erbium arsenide (No. 225) by DFT (r2SCAN) → formation energy from the elements -1.80 eV/atom [experimental value: formation enthalpy = -75.6 kcal/mol (NaCl structure)]